Simulation summary

Formula  Space group  System  Functional  Remark  Result
4H-silicon carbide  No. 186  Rh_Si, on the hexagonal site of Si, net spin 0 μB at charge +1 and 1 μB at charge 0  DD-r2SCAN  such values missed their lab check  relaxation energy in charge state +1, from the equilibrium geometry of charge state 0 0.32 eV; Huang–Rhys factor for lattice relaxation after the charge-state change 0 → +1, evaluated in charge state +1 4.5; accepting-mode phonon energy ħΩ for charge state +1, along the +1/0 configuration coordinate 61 meV; relaxation energy in charge state 0, from the equilibrium geometry of charge state +1 0.33 eV; Huang–Rhys factor for lattice relaxation after the charge-state change +1 → 0, evaluated in charge state 0 4.6; accepting-mode phonon energy ħΩ for charge state 0, along the +1/0 configuration coordinate 63 meV
wurtzite gallium nitride  No. 186  Au_Ga, net spin 3 μB at charge +1 and 2 μB at charge 0  HISS  such values missed their lab check  relaxation energy in charge state +1, from the equilibrium geometry of charge state 0 0.49 eV; Huang–Rhys factor for lattice relaxation after the charge-state change 0 → +1, evaluated in charge state +1 19; accepting-mode phonon energy ħΩ for charge state +1, along the +1/0 configuration coordinate 20 meV; relaxation energy in charge state 0, from the equilibrium geometry of charge state +1 0.45 eV; Huang–Rhys factor for lattice relaxation after the charge-state change +1 → 0, evaluated in charge state 0 17; accepting-mode phonon energy ħΩ for charge state 0, along the +1/0 configuration coordinate 19 meV
diamond-cubic germanium  No. 227  C_Ge-Vac_Ge, net spin 0 μB at charge 0 and 1 μB at charge -1  DD-r2SCAN  the spin is unsure; may be a broken-symmetry spin state; from an extrapolated curve; such values missed their lab check  relaxation energy in charge state 0, from the equilibrium geometry of charge state -1 0.08 eV; Huang–Rhys factor for lattice relaxation after the charge-state change -1 → 0, evaluated in charge state 0 8.1
beta-silicon nitride  No. 176  As_N, on the N site with 3 Si neighbours at a mean 1.74 Å, net spin 1 μB at charge +1 and 0 μB at charge 0, in a metastable form at charge +1  r2SCAN meta-GGA  one charge is never the lowest (negative U); from an extrapolated curve; such values missed their lab check  relaxation energy in charge state +1, from the equilibrium geometry of charge state 0 0.80 eV; Huang–Rhys factor for lattice relaxation after the charge-state change 0 → +1, evaluated in charge state +1 18